According to r²SCAN, orthorhombic ZrO2 (Pca21, No. 29) with 6.25% of its cations replaced by La, one (001) cation plane being filled before the adjacent one is started, and 1.56% of its O sites left vacant to balance the charge (supercell of Zr30La2O63, σij = 0 for all components) has an average clamped static dielectric constant of 27.4, an εa at fixed strain (static, long axis) of 23.5, a clamped static relative permittivity along b of 28.6 and a clamped static relative permittivity along the polar axis c of 30.2.
At the r2SCAN+rVV10 with PBEsol's Born charges and ε∞ level, perovskite SrTiO3 with 7 Ti replaced by Sn in a supercell of 8 formula units (monodomain at 0 K and constant strain, one unstressed quasi-random configuration, SG P-1, pseudocubic lattice parameters a ≤ b ≤ c) (remark: this method missed its lab check; omits the quantum motion that keeps real SrTiO3 non-polar) shows an avg. static dielectric constant κ of 20.5, a static dielectric constant along a of 20.6, a static dielectric constant along b of 20.8 and a static relative permittivity along the c axis of 20.2.
According to HSE, monoclinic P21/c ZrO2 co-doped with Y (9.38%) and V (9.38%) on the cation sublattice (zero external stress, random alloy modelled by one Zr26Y3V3O64 SQS) has an average clamped static dielectric constant of 22.2, a smallest principal static relative permittivity, strain-clamped of 17.3, an intermediate principal low-frequency dielectric constant at constant strain, ionic plus electronic of 23.1 and a maximum principal value of the clamped static dielectric tensor (constant strain) of 26.1.
According to LDA, polar orthorhombic (Pca21) ZrO2 with La on 12.5% of the cation sites and F on 6.25% of the anion sites (stress-free, one quasi-random Zr28La4O60F4 cell) has an average clamped static dielectric constant of 25.1, an εa at fixed strain (static, long axis) of 21.7, a clamped static relative permittivity along b of 26.1 and a clamped static relative permittivity along the polar axis c of 27.6.
According to GGA-PBEsol, monoclinic (P21/c) ZrO2 with Ga on 3.12% of the cation sites, Sc on 3.12% of the cation sites and compensating vacancies on 1.56% of the O sites (stress-free, one quasi-random Zr30GaScO63 cell) has an average clamped static dielectric constant of 20.8, a smallest principal static relative permittivity, strain-clamped of 17.5, an intermediate principal low-frequency dielectric constant at constant strain, ionic plus electronic of 21.6 and a maximum principal value of the clamped static dielectric tensor (constant strain) of 23.1.
At the GGA-PBEsol level, the tetragonal (P42/nmc) phase of HfO2 doped with Y on 6.25% of cation sites, with 1.56% of the O sites vacant for charge compensation (polar-phase (111) in-plane lattice, ε∥ = +3%, this phase in its lowest-energy epitaxial orientation, single quasirandom Hf30Y2O63 supercell) (remark: the same calculation in r2SCAN+rVV10 missed its lab check; the tetragonal cell is distorted, and is tetragonal only on average) shows an average clamped static dielectric constant of 28.8, an out-of-plane static permittivity at fixed strain, fourfold axis about 55° from the film normal of 24.0, a smallest principal static relative permittivity, strain-clamped of 20.5, an intermediate principal low-frequency dielectric constant at constant strain, ionic plus electronic of 29.5 and a maximum principal value of the clamped static dielectric tensor (constant strain) of 36.5.
At the r2SCAN+rVV10 with PBEsol's Born charges and ε∞ level, Al-doped, O-deficient anatase TiO2 (2 Al_Ti + 1 V_O in 8 f.u.) (lowest arrangement found, (101) film at 0% biaxial strain, space group P-1, the ideal anatase cell's axes, single domain at 0 K and fixed strain) (remark: this method missed its lab check; the anatase cell is partly reconstructed; for one orientation of the dopants) shows an avg. static dielectric constant κ of 18.4, a static relative permittivity along the film normal of 15.3, a static dielectric constant along a of 15.8, a static dielectric constant along b of 21.2 and a static relative permittivity along the c axis of 18.2.
According to GGA-PBEsol, monoclinic (P21/c) Hf0.5Zr0.5O2 with Al on 6.25% of the cation sites and compensating vacancies on 1.56% of the O sites (clamped to the polar phase's (111) plane at +1% biaxial strain, in its own lowest orientation, one quasi-random Hf15Zr15Al2O63 cell) (remark: not checked against measurements; the monoclinic phase is strongly distorted; linear only in small fields) has an average clamped static dielectric constant of 32.8, a clamped static ε⊥, with the long axis at approx. 55° and the twofold axis at approx. 55° to the film normal and the normal within its acute angle of 25.0, a smallest principal static relative permittivity, strain-clamped of 18.6, an intermediate principal low-frequency dielectric constant at constant strain, ionic plus electronic of 26.5 and a maximum principal value of the clamped static dielectric tensor (constant strain) of 53.2.
At the r²SCAN level, charge-compensated La/Sc co-doped polar orthorhombic Hf0.5Zr0.5O2 (Pca2_1) with La on 3.12% and Sc on 3.12% of cation sites and vacancies on 1.56% of O sites (zero external stress, random alloy modelled by one Hf15Zr15LaScO63 SQS) shows an average clamped static dielectric constant of 24.2, an εa at fixed strain (static, long axis) of 21.2, a clamped static relative permittivity along b of 25.4 and a clamped static relative permittivity along the polar axis c of 26.0.
At the GGA-PBEsol level, polar orthorhombic (Pca21) ZrO2 with Ti on 6.25% of the cation sites ((111) film at +2% biaxial strain, one quasi-random Zr30Ti2O64 cell) (remark: not checked against measurements) shows an average clamped static dielectric constant of 31.9, an out-of-plane static dielectric constant at fixed strain of 30.9, an ε∞ (mean) of 5.60, an εa at fixed strain (static, long axis) of 25.1, a clamped static relative permittivity along b of 34.7 and a clamped static relative permittivity along the polar axis c of 36.0.
According to GGA-PBEsol, a (100)-oriented TiO2/HfO2 superlattice in the rutile structure (5 and 1 cation planes in turn, stress-free, space group P2, the ideal rutile cell's axes, single domain at 0 K and fixed strain) (remark: the same calculation in r2SCAN+rVV10 missed its lab check; the rutile cell can't hold a distortion that may lower it; functionals disagree on whether it's polar; the cell is polar, so this may be a frozen ferroelectric's response; undoped rutile TiO2 comes out much too soft) has an avg. static dielectric constant κ of 110, a static permittivity ε⊥ perpendicular to the layers of 90.5, a static dielectric constant along a of 90.5, a static dielectric constant along b of 109 and a static relative permittivity along the c axis of 129.
At the LDA level, the tetragonal (P42/nmc) phase of Hf0.5Zr0.5O2 doped with Ca on 6.25% of cation sites, with 3.12% of the O sites vacant for charge compensation (polar-phase (001) in-plane lattice, ε∥ = +2%, this phase in its lowest-energy epitaxial orientation, single quasirandom Hf15Zr15Ca2O62 supercell) (remark: the same calculation in r2SCAN+rVV10 missed its lab check; the tetragonal cell is distorted, and is tetragonal only on average) shows an average clamped static dielectric constant of 31.9, an ε⊥ at constant strain (4-fold axis in-plane) of 37.4, a smallest principal static relative permittivity, strain-clamped of 24.6, an intermediate principal low-frequency dielectric constant at constant strain, ionic plus electronic of 30.3 and a maximum principal value of the clamped static dielectric tensor (constant strain) of 40.8.
According to GGA-PBEsol, rutile TiO2 with 1 Ga for Ti and 1 Sb for Ti in 8 formula units (lowest arrangement found, stress-free, space group Imm2, the ideal rutile cell's axes a ≤ b, single domain at 0 K and fixed strain) (remark: the same calculation in r2SCAN+rVV10 missed its lab check; a very soft mode makes the permittivity uncertain along one axis; the cell is polar, so this may be a frozen ferroelectric's response; undoped rutile TiO2 comes out much too soft) has an avg. static dielectric constant κ of 213, a static dielectric constant along a of 228, a static dielectric constant along b of 228 and a static relative permittivity along the c axis of 182.
According to HSE, P42/nmc tetragonal ZrO2 containing 6.25% gallium and 6.25% vanadium on the metal sites (zero external stress, random alloy modelled by one Zr28Ga2V2O64 SQS) (remark: the same calculation in r2SCAN+rVV10 missed its lab check; the tetragonal cell is distorted, and is tetragonal only on average) has an average clamped static dielectric constant of 33.2, a smallest principal static relative permittivity, strain-clamped of 20.2, an intermediate principal low-frequency dielectric constant at constant strain, ionic plus electronic of 36.6 and a maximum principal value of the clamped static dielectric tensor (constant strain) of 42.8.
At the r2SCAN+rVV10 with PBEsol's Born charges and ε∞ level, a (001)-oriented TiO2/HfO2 superlattice in the rutile structure (1 and 3 cation planes in turn, stress-free, space group Cmmm, the ideal rutile cell's axes a ≤ b, single domain at 0 K and fixed strain) (remark: this method missed its lab check; undoped rutile TiO2 comes out much too soft) shows an avg. static dielectric constant κ of 46.0, a static permittivity ε⊥ perpendicular to the layers of 53.4, a static dielectric constant along a of 42.3, a static dielectric constant along b of 42.3 and a static relative permittivity along the c axis of 53.4.
At the GGA-PBEsol level, the tetragonal (P42/nmc) phase of Hf0.5Zr0.5O2 doped with La on 6.25% of cation sites, with 1.56% of the O sites vacant for charge compensation (polar-phase (111) in-plane lattice, ε∥ = -1%, this phase in its lowest-energy epitaxial orientation, single quasirandom Hf15Zr15La2O63 supercell) (remark: the same calculation in r2SCAN+rVV10 missed its lab check; the tetragonal cell is distorted, and is tetragonal only on average) shows an average clamped static dielectric constant of 47.1, an out-of-plane static permittivity at fixed strain, fourfold axis about 55° from the film normal of 42.9, a smallest principal static relative permittivity, strain-clamped of 23.3, an intermediate principal low-frequency dielectric constant at constant strain, ionic plus electronic of 44.4 and a maximum principal value of the clamped static dielectric tensor (constant strain) of 73.5.